Simulation summary

compound, space group, system, theory, remark, result
gaseous Te(CF3)2, -, name: bis(trifluoromethyl)tellurium, ωB97M-V//ωB97X-D3(BJ), not checked against measurements, vertical ionization energy 9.65 eV; adiabatic ionization energy 9.38 eV; vertical electron affinity 0.29 eV; adiabatic electron affinity 1.21 eV; anion vertical detachment energy 3.09 eV
hydroxylated m-ZrO₂(1̄11) slab carrying 4.5 bridging OH per nm², -, "reaction [C4H9O]* + Ru(tmm)(CO)3 → [C4H9O]Ru(tmm)(CO)2* + CO (Ru(tmm)(CO)3 = tricarbonyl(trimethylenemethane)ruthenium) at a full inhibitor layer of butanal (bound by butanal + H* → C4H9O*; 3.0 per nm²), lateral cell area 1.33 nm², under 10 Pa of gas", transition-state theory on optB88-vdW//r2SCAN+rVV10, not checked against measurements; an unconfirmed saddle; the separated products may be too high; with estimated vibrations, "log10 of the net rate per site in s⁻¹, ignoring competing reactions (150 °C) -16.5; log10 of the net rate per site in s⁻¹, ignoring competing reactions (250 °C) -13.5; log10 of the net rate per site in s⁻¹, ignoring competing reactions (350 °C) -11.4"
the gas-phase dissociative ionization e⁻ + GeMe3(NSi2H6) → GeMe3⁺ + NSi2H6 + 2 e⁻, -, -, B2GP-PLYP-D3(BJ)//ωB97X-D3(BJ), not checked against measurements, thermochemical threshold energy at 0 K 10.56 eV
dissociation of Mo(N(CH₃)₂)4* into Mo(CH₃NCH₂)(N(CH₃)₂)3* and H* on Mo(110) with 9.1 preadsorbed C atoms per nm², -, periodic surface cell of 1.75 square nanometres, RPBE//rev-vdW-DF2, the layer has a lower arrangement that the search missed; the surface itself rearranges; counts from the reactant's rearranged layer; may include a further rebuilding of the surface; the clean surface's value is doubtful; the clean surface's cell may differ in width, "energy of the transition state less that on the clean surface, both relative to the gas -0.38 eV"
C₆H₆ adsorbed on Si-terminated tetragonal WSi₂(112), -, periodic surface cell of 1.24 square nanometres, optB88-vdW//rev-vdW-DF2, not checked against measurements, mean adsorption energy per adsorbate (negative if bound) (0.8 per nm²) -0.99 eV; mean adsorption energy per adsorbate (negative if bound) (1.6 per nm²) -0.92 eV
amorphous Ga2O3, -, "O atom (neighbours Ga at 1.95 Å (which has 3 O), Ga at 1.97 Å (5 O), Ga at 2.00 Å (4 O), Ga at 2.10 Å (5 O); 2.22 Å from the defect) at an O vacancy (charge 0; the missing O was bonded to 3 Ga; nearest metals Ga at 1.6 Å, Ga at 1.6 Å, Ga at 1.9 Å, Ga at 3.4 Å and Ga at 3.5 Å), 1 eV broadening, energy scale calibrated to ZnO's measured peak", r2SCAN with a full core hole, such values missed their lab check; a learned potential made the glass, onset of the O K-edge absorption (where the cross-section reaches 0.25 Mb) 532.13 eV; centroid of the O K-edge absorption (over 528 to 548 eV) 538.95 eV; peak energy of the O K-edge absorption (1st of 4 peaks) 534.4 eV; peak energy of the O K-edge absorption (2nd of 4 peaks) 536.0 eV; peak energy of the O K-edge absorption (3rd of 4 peaks) 538.0 eV; peak energy of the O K-edge absorption (4th of 4 peaks) 541.6 eV
β-Si3N4, P63/m, "P on Si's site, in its lowest form at each charge", r2SCAN, not checked against measurements, "relaxation volume (charge +1, Fermi level at the valence band top) -3.0 Å³; relaxation volume (charge +1, Fermi level at the conduction band bottom) -0.7 Å³; slope of the formation energy with tensile biaxial strain in the (001) plane (charge +1, Fermi level at the valence band top) 59 meV/%; slope of the formation energy with tensile strain under uniaxial stress along [100] (charge +1, Fermi level at the valence band top, minimum over orientations) 7 meV/%; slope of the formation energy with tensile strain under uniaxial stress along [100] (charge +1, Fermi level at the valence band top, maximum over orientations) 23 meV/%"
non-crystalline Ga-Zn oxide of metal composition Ga:Zn = 1:2, -, "O atom (bonded to 1 Ga and 2 Zn; 2.54 Å from the defect) at interstitial H (charge -1; as H on metal; nearest metals Zn at 1.7 Å, Zn at 1.7 Å, Zn at 2.6 Å, Ga at 2.6 Å and Zn at 3.4 Å)", r2SCAN, such values missed their lab check; a learned potential made the glass; usually not the lowest form at this charge, quadrupole coupling C_Q of ¹⁷O 5.57 MHz; field-gradient asymmetry η 0.17
surface dissociation step CH₃CHNCH₃* + * → CH₃CNCH₃* + H* on Ni/Si-terminated NiSi(111), -, -, harmonic transition-state theory on rev-vdW-DF2, this method missed its lab check on barriers, "log10 of the forward rate constant in s⁻¹ (200 °C) 7.7; log10 of the forward rate constant in s⁻¹ (300 °C) 8.7; log10 of the forward rate constant in s⁻¹ (400 °C) 9.4; log10 of the backward rate constant in s⁻¹ (300 °C, per site at unit coverages) 6.7; log10 of the reaction probability per collision from the gas (300 °C) 0.0"
bare Pt(111), -, "reaction Hf(NMe2)4 → C8H23HfN4* + H* (by C-H scission; Hf(NMe2)4 = tetrakis(dimethylamido)hafnium) at a full inhibitor layer of 3-hexyne (bound by hexyne → C6H9* + ½ H2; 3.0 per nm²), 1.67 nm² cell, gas at 10 Pa", transition-state theory on optB88-vdW//r2SCAN+rVV10, not checked against measurements; with estimated vibrations, Arrhenius activation energy of the reaction from the adsorbed state (250 °C) 1.35 eV; log10 of the rate constant of the reaction from the adsorbed state in s⁻¹ (250 °C) -3.7; log10 of the reaction probability per collision (250 °C) -14.7
bare C54-TiSi2(001), -, "B atom (in B2H6; bonded to 3 H, and to Si and Ti of the surface) of reacted B2H6 (rearranged), coverage 0.64 per nm²", RPBE ΔSCF on r2SCAN+rVV10 geometries, "not checked against measurements; the thin slab distorts; the surface is metastable, as it has a lower form; other products may be lower", "core-level B 1s binding-energy shift (relative to B bonded to 4 H and B in gaseous B2H6, after adding the adsorbate-free surface's work function) -4.27 eV"
reaction Ru(MeCp)2(g) + 6 N2H4(g) → Ru(s) + 12 HCN(g) + 13 H2(g), -, -, ωB97M(2) with measured sublimation enthalpies, the same calculation in ωB97M-V missed its lab check, reaction enthalpy at 298 K 9.77 eV
pre-reaction complex of the gas-phase ligand exchange SiH₃N(CH₃)₂ + BCl₃ → SiH₂ClN(CH₃)₂ + BHCl₂, -, multiplicity = 1, PBE0-D3(BJ)//ωB97X-D3(BJ), not checked against measurements, enthalpy at 298 K relative to the separated reactants -102.4 kJ/mol
the aqueous oxidation of the Ge-Te bond of GeH2(OH)-TeGeH3 (a cluster model of GeTe) by H2O2, -, "3 further explicit waters, etchant at 1 mol/L, multistep oxidation", ωB97M-V/SMD//B3LYP-D4, this method missed its lab check, electronic energy of the reactant complex relative to the separated reactants -37.2 kJ/mol; electronic energy of the first intermediate relative to the separated reactants (with the bond whole after the oxidant has split) -154.7 kJ/mol; electronic energy of the second transition state relative to the separated reactants (2 H transfers) -148.7 kJ/mol; electronic energy of the second intermediate relative to the separated reactants (with the bond whole after the oxidant has split) -189.6 kJ/mol; electronic energy of the third transition state relative to the separated reactants (Te-O forms and 2 H transfers) -145.8 kJ/mol; electronic energy of the third intermediate relative to the separated reactants (with the bond whole after the oxidant has split) -185.6 kJ/mol
gaseous ZnMeF, -, name: fluoro(methyl)zinc, B2GP-PLYP-D3(BJ)//ωB97X-D3(BJ), not checked against measurements; the ion is at best metastable; a dipole-bound anion wouldn't show in this basis, adiabatic electron affinity -0.07 eV
amorphous Al2O3 with 7.2 OH per nm², -, "reaction OH* + imidazole → N2C3H3* + H2O, 1.11 nm² cell, gas at 10 Pa", transition-state theory on HSE06-D3(BJ)//r2SCAN+rVV10, not checked against measurements; one patch of a glass that a learned potential made; other bonds change too; the slab has a lower form, Arrhenius activation energy of desorption of the gaseous product (250 °C) 0.85 eV; log10 of the rate constant of desorption of the gaseous product in s⁻¹ (250 °C) 8.2